Computed values

PBEsol predicts that the Co interstitial in zincblende carborundum (charge state -1) has a Co self-force constant (same in all directions) of 16.6 eV/Å².